Task: estimate the rev-vdW-DF2 result for SiHCl2(ads) on NbSi2(10-12) (Si-term., 7.8 CH3O/nm² preadsorbed) (surface cell area 1.53 nm²) (remark: this method missed its lab check on clean surfaces; the surface itself rearranges).
Answer: formation energy (against HCl(g), SiH4(g) and H2(g)) -1.02 eV and change in adsorption energy from the clean surface (positive if weaker) 1.47 eV

Task: estimate the optB88-vdW//rev-vdW-DF2 result for adsorbed AlBrI3 on the Al-terminated ZrAl3(110) slab in the D0₂₃ structure (remark: the same calculation in rev-vdW-DF2 missed its lab check; some starts fell apart, so it may be short-lived).
Answer: formation energy (against Al(s), HBr(g), HI(g) and H2(g)) -6.39 eV

Q: What does RPBE//rev-vdW-DF2 give for SiHCl2 adsorbed on Si-terminated tetragonal WSi2(112) precovered with 4.0 N(CH3)2 per nm² (1.24 nm² cell) (remark: the same calculation in rev-vdW-DF2 missed its lab check on clean surfaces)?
A: The formation energy (against HCl(g), SiH4(g) and H2(g)) is -0.48 eV.

Task: estimate the rev-vdW-DF2 result for CH2OH on Ru(0001) with 9.8 preadsorbed CO per nm² (surface cell area 1.02 nm²) (remark: this method missed its lab check on clean surfaces).
Answer: formation energy (against CH4(g), H2O(g) and H2(g)) 0.80 eV and change in adsorption energy from the clean surface (positive if weaker) 0.02 eV

Task: estimate the HISS result for the H interstitial near the amorphous Al2O3/monolayer WSe2 interface (0.4 Å into the monolayer WSe2 from interface 2, bonded to 1 O at charge +1, bonded to 1 Al at charge -1, Fermi level at the VBM of monolayer WSe2, against H2 molecules) (remark: one site in one model; its depth differs with its charge; not checked against measurements).
Answer: formation energy (charge +1) -0.63 eV

Q: What does rev-vdW-DF2 give for cyclo[C(CH2CH2)CHCHCHCH] adsorbed on Ir(100) (remark: this method missed its lab check)?
A: The formation energy (against CH4(g) and H2(g)) is 4.04 eV.

Task: estimate the r²SCAN result for O at an interstitial site in amorphous In-Ga-Zn oxide (In:Ga:Zn = 3:1:1 at. ratio) (at a site where it rests at charge 0 as a peroxide ion, with O bonded to Zn at 2.00 Å, In at 2.19 Å, In at 2.21 Å, and O bonded to In at 2.33 Å, In at 2.42 Å, Zn at 2.50 Å, In at 2.55 Å, Fermi level at the conduction band minimum, against ½O2) (remark: a learned potential made the glass; not checked against measurements, and a related check on crystals missed; one site in one model; includes a lasting rearrangement of the glass).
Answer: formation energy (charge -2) -0.21 eV

Q: What does rev-vdW-DF2 give for SiH2I adsorption on NiSi(111) terminated by both Ni and Si, bearing 1.9 preadsorbed ethylcyclopentadienyl ligands per nm² (surface cell area 1.54 nm²) (remark: this method missed its lab check on clean surfaces)?
A: The formation energy (against SiH4(g), HI(g) and H2(g)) is -1.86 eV.

Q: What does r²SCAN give for an O vacancy near the interface of Al2SiO5 on GaN(0001) (4.0 Å into the amorphous Al2SiO5 from interface 1, the Ga face, (0001), of GaN against Al2SiO5, at a site bonded to 2 Al + 1 Si, Fermi level at the VBM of GaN, against O2 molecules) (remark: one site in one model; a nearby site is lower; a lower state of another sort isn't counted; includes a wider rearrangement of the stack; a lower structure may be missing; not checked against measurements)?
A: The formation energy (charge +2) is 1.86 eV.

Task: estimate the r2SCAN+rVV10//rev-vdW-DF2 result for SiCl adsorbed on Ni-terminated δ-Ni2Si(100) (axes b < a < c) precovered with 3.8 SiCl per nm² (surface cell area 1.05 nm²) (remark: the same calculation in rev-vdW-DF2 missed its lab check on clean surfaces).
Answer: formation energy (against SiH4(g), HCl(g) and H2(g)) -2.12 eV and change in adsorption energy from the clean surface (positive if weaker) -0.40 eV

Q: What does optB88-vdW//rev-vdW-DF2 give for SiCH3 on Co/Si-terminated CoSi(100) with 6.8 preadsorbed N atoms/nm² (surface cell area 1.17 nm²) (remark: the same calculation in rev-vdW-DF2 missed its lab check on clean surfaces; the surface itself rearranges; the layer rearranges into a lower form than its reference; may include a further rebuilding of the surface)?
A: The formation energy (against CH4(g), SiH4(g) and H2(g)) is -0.32 eV and the change in adsorption energy from the clean surface (positive if weaker) is -0.14 eV.

Q: What does RPBE//rev-vdW-DF2 give for SiF3 on Si-terminated Mo3Si(110) with 14.8 F atoms per nm² preadsorbed (surface cell area 1.35 nm²) (remark: the same calculation in rev-vdW-DF2 missed its lab check on clean surfaces; the surface itself rearranges; the layer rearranges into a higher form than its reference, and a lower one may exist; the layer has a lower arrangement that the search missed; may include a further rebuilding of the surface)?
A: The formation energy (against HF(g), SiH4(g) and H2(g)) is -2.38 eV and the change in adsorption energy from the clean surface (positive if weaker) is 1.40 eV.

Task: estimate the DD-PBE0 result for O-site F in amorphous In-Ga mixed oxide ([In]:[Ga] = 1:2) (EF at CBM, vs. ½F2 and ½O2, original O-site coordination: 1 Ga (1.83 Å) + 2 In (2.06, 2.15 Å)) (remark: a learned potential made the glass; not checked against measurements; one site in one model; it settled at another place or with other bonds; includes a lasting rearrangement of the glass).
Answer: formation energy (charge +1) 0.00 eV

Q: What does HISS give for N on O's site near the interface of amorphous Al2O3 on amorphous InGaZn4O7 (2.3 Å into the amorphous Al2O3 from interface 1, at a site bonded to 4 Al, Fermi level at the VBM of amorphous InGaZn4O7, against N2 molecules and O2 molecules) (remark: one site in one model; not checked against measurements)?
A: The formation energy (charge +1) is 3.44 eV, the formation energy (charge 0) is 5.59 eV and the formation energy (charge -1) is 7.91 eV.

Q: What does HISS give for interstitial H in the near-interface region of a pseudomorphic In0.5Ga0.5P/GaAs(001) heterostructure (0.4 Å into the GaAs from interface 1, bonded to 1 P at charge +1, bonded to 1 Ga at charge -1, Fermi level at the VBM of GaAs, against H2 molecules) (remark: one site in one model; not checked against measurements)?
A: The formation energy (charge +1) is 0.41 eV and the formation energy (charge 0) is 1.90 eV.

Q: What does r2SCAN+rVV10//rev-vdW-DF2 give for Rh(CH2CHCH2)(CH2CHCH)/Rh(100) (remark: the same calculation in rev-vdW-DF2 missed its lab check)?
A: The formation energy (against Rh(s), CH4(g) and H2(g)) is 4.56 eV.

Q: What does HSE give for interstitial O near the interface of SiO2 on GaN(1-100) (0.7 Å into the amorphous SiO2 from interface 1, bonded to 2 Ga + 1 Si at charge +2, bonded to 1 Ga + 1 Si at charge -2, Fermi level at the VBM of GaN, against O2 molecules) (remark: one site in one model; includes a wider rearrangement of the stack; the defect moves or rebonds away from this site; not checked against measurements)?
A: The formation energy (charge +2) is -1.79 eV and the formation energy (charge +1) is -0.81 eV.

Q: What does HISS give for interstitial H near the interfaces of the ZrO2/SiO2/Si(001) structure (0.7 Å into the amorphous SiO2 from interface 2, the first interface of SiO2 with ZrO2, bonded to 1 O at charge +1, bonded to 1 Si at charge -1, Fermi level at the VBM of Si, against H2 molecules) (remark: one site in one model; not checked against measurements)?
A: The formation energy (charge +1) is -0.68 eV.

Q: What does HSE give for interstitial H defect near the a-SiO2/β-Ga2O3 interface with (010) orientation (1.6 Å into the amorphous SiO2 from interface 2, bonded to 1 O at charge +1, bonded to 1 Ga at charge -1, Fermi level at the VBM of β-Ga2O3, against H2 molecules) (remark: one site in one model; not checked against measurements)?
A: The formation energy (charge +1) is -3.87 eV.

Task: estimate the HSE result for a Si vacancy near the interface of SiO2 on the polar faces of 4H-SiC (model 3) (3.2 Å into the 4H-SiC from interface 1, the Si face, (0001), of 4H-SiC against SiO2, at a site bonded to 4 C, Fermi level at the VBM of 4H-SiC, against Si) (remark: one site in one model; the defect moves or rebonds away from this site; not checked against measurements).
Answer: formation energy (charge +2) 4.38 eV and formation energy (charge +1) 5.50 eV

Q: What does RPBE//rev-vdW-DF2 give for atomic O adsorbed on Si-terminated TaSi2(10-12) precovered with 5.9 O per nm² (1.53 nm² cell) (remark: the same calculation in rev-vdW-DF2 missed its lab check on clean surfaces; the surface itself rearranges)?
A: The formation energy (against H2O(g) and H2(g)) is -1.26 eV and the change in adsorption energy from the clean surface (positive if weaker) is -0.25 eV.

Task: estimate the optB88-vdW//rev-vdW-DF2 result for SiCl2F* on Si/Ti-terminated Ti5Si3(0001) (remark: the same calculation in rev-vdW-DF2 missed its lab check; the program warned about an electronic state).
Answer: formation energy (against HF(g), SiH4(g), HCl(g) and H2(g)) -5.26 eV

Q: What does HISS give for H interstitial near the interface between Al2O3 and In-terminated InP(001) (9.1 Å into the InP from interface 1, the upper cation-terminated (001) face of InP against Al2O3, bonded to 1 P at charge +1, bonded to 1 In at charge -1, Fermi level at the VBM of InP, against H2 molecules) (remark: one site in one model; its depth differs with its charge; not checked against measurements)?
A: The formation energy (charge -1) is 2.98 eV.

Task: estimate the rev-vdW-DF2 result for atomic H adsorbed on Al-terminated θ-CuAl2(001) precovered with 2.2 hfac per nm² (1.83 nm² cell, hfac: hexafluoroacetylacetonate) (remark: this method missed its lab check on clean surfaces; the layer rearranges into a lower form than its reference; the search may have missed a lower arrangement of the layer).
Answer: formation energy (against H2(g)) -0.17 eV